Within HSE06 ΔSCF on r2SCAN+rVV10 geometries, a surface O atom (bonded to Ti, and to Ti of the adsorbate; 0.4 Å above the adsorbate-free surface's top heavy atom) beside the adsorbed product of the step O-TiBr3* + H2O → O-TiBr2(OH)* + HBr (earlier: TiBr4 binds at O-H and loses Br as HBr) on surface-hydroxylated anatase TiO2(001) (4.7 OH_t/nm²) (adsorbed at a surface density of 0.78 × 10¹⁴ per cm²) (remark: its lab check passed, but had no case like this; the real surface's full reconstruction is left out; the product may have lower forms) is found to have a binding energy E_b of the oxygen 1s level with respect to the vacuum level of the surface without adsorbates (calibrated to one measured line) of 535.65 eV and a XPS chemical shift of O 1s from the substrate component of -0.11 eV.

Within LAK with a full core hole on r2SCAN geometries, an O atom (neighbours In at 2.11 Å (which has 5 O), In at 2.14 Å (5 O), In at 2.25 Å (5 O), In at 2.55 Å (5 O); 2.35 Å from the defect) at an O vacancy (charge +2; the missing O was bonded to 3 In; nearest metals In at 2.2 Å, In at 2.3 Å, In at 2.4 Å, Ga at 3.6 Å and Ga at 3.8 Å) in amorphous In-Ga oxide (In:Ga = 3:1) (1 eV broadening, energy scale calibrated to ZnO's measured peak) (remark: not checked against measurements; a learned potential made the glass; includes a lasting rearrangement of the glass) is found to have a σ_peak (O K-edge absorption, 1st of 2 peaks) of 1.41 Mb and an O K-edge XANES peak height (absolute cross section, 2nd of 2 peaks) of 0.44 Mb.

Within DFT-HSE06, an O atom (bonded to 2 Si at 1.67 to 1.68 Å with an angle of 139°; 1.7 Å from the defect's centre; at the interface) at a Si dangling bond (backed by two Si and one O) (charge 0; spin moment 1 μB; 0.7 Å into the Si from the interface) in a stack of HfSiO4-on-silicon system with (001) substrate orientation (remark: one small model of the interface) is found to have an O IAO charge (ground state) of -0.89 e.

Zr(CH3O)(MeCp) adsorbed on Al-terminated D023-ZrAl3(110) was studied in RPBE//rev-vdW-DF2 (remark: the same calculation in rev-vdW-DF2 missed its lab check), where its E_f (vs. Zr(s), CH4(g), H2O(g), H2(g)) equals 5.41 eV.

Within PBEsol on r2SCAN geometries, Re interstitial in a-Ni55W45 (largest interstitial voids as initial sites, relaxed, arithmetic mean over sites) (remark: not checked against measurements; a learned potential made the glass; other atoms move most in some hops) is found to have an E_sol(TS) of the lowest-barrier hop, ref. bulk Re of 2.89 eV.

An Os atom occupying a Sn lattice site in cassiterite (tin dioxide) (ground-state structure at each charge state q) was studied in DFT-HSE06 (remark: not checked against measurements), where its relaxation volume ΔV_rel of the +1 charge state, Fermi energy at the valence band edge equals -4.6 Å³ and its relaxation volume for q = +1, E_F at the CBM equals 4.2 Å³.

Within PBEsol on HSE06 geometries, a Ti atom occupying a Hf lattice site paired with an Al atom occupying a Hf lattice site in ordered Hf0.5Zr0.5O2 (Pc, monoclinic) (polar orthorhombic phase, Hf and Zr in alternate (001) planes, charge 0, spin 1/2, about C1 symmetry, nucleus: Zr with 7 O at 2.05 to 2.34 Å, 3.57 Å from the atom with the most spin) (remark: a lower, rearranged state exists) is found to have a C_Q(⁹¹Zr) of -27.6 MHz and a N↑ − N↓ in the atom's Voronoi cell of 0.000 electrons.

Within DFT-HSE06, a silicon vacancy near the interface between SiO2 and Si(001) in model 3 (Si side of interface 1, 2.1 Å in, site bound to 4 Si) (remark: one site in one model; the defect moves or rebonds away from this site; its rebonding leaves an atom further out short of a bond) is found to have a total spin magnetization in charge state -2 of 0.00 Bohr magnetons and a closest Si–Si distance across the vacancy at charge -2 of 2.41 Å.